DFT results

crystal & symmetry & theory & formation energy [eV/atom] \\
\hline
BaLa₂ZrO₆ & R3̄ & r²SCAN & -3.48 \\